When NiAs-type TiS ([11-20]–[1-100] shear strain: +3%) is calculated with r2SCAN, the lowest optical phonon at the zone centre (negative if imaginary) is 240.2 cm⁻¹. When tetragonal Al8CoNb2 [P4/mmm, No. 123] is calculated with r2SCAN, the density of states within about 0.4 eV of the Fermi level is 0.465 states/eV per atom. When tetragonal Al4Rh2MoNb [P-4m2, No. 115] is calculated with r2SCAN+SOC, the density of states within about 0.2 eV of the Fermi level is 0.669 states/eV per atom. We ran r2SCAN on trigonal YLi3As2 [P-3m1, No. 164] (fixed Li3YP2 cell) and found that its mean distance to the nearest neighbour is 2.549 Å and its mean distance from the As site to its 10 nearest neighbours is 2.727 Å.